Formula & Symmetry & Case & Functional & Result \\
\hline
Bi2O2Te & I4/mmm & +4.5% shear strain between [100] and [001] & HSE06 & calculated smallest direct gap 1.708 eV; ΔE vs. the undeformed cell 3.477 meV atom⁻¹; shear stress component 1.236 GPa \\
MnNi$_3$ & I4/mmm & - & PBEsol+DMFT & maximum dynamically screened moment of a d shell in the paramagnetic state 3.431 μB; largest instantaneous d-electron local moment 3.612 μB \\
ordered Cd$_{0.25}$Hg$_{0.75}$Te & I-42m & +1% (100) biaxial strain & Stillinger-Weber (force field) & average volume per atom 34.0 Å³ per atom \\
1T-PtSe2 & P-3m1 & +3.38% shear strain between [1-100] and [11-20] & r²SCAN+D3(BJ) & DOS within ~0.2 eV of E$_F$ 0.160 states/eV per atom; mean Fermi velocity ⟨v$_F$⟩ 3.451 10⁵ m/s; ΔE vs. the undeformed cell 4.678 meV atom⁻¹; shear stress component 2.101 GPa \\